Simulation summary

* La2IrSi(100) surface (I4/mmm, #139): r²SCAN+rVV10 E_vac − E_F 2.2 eV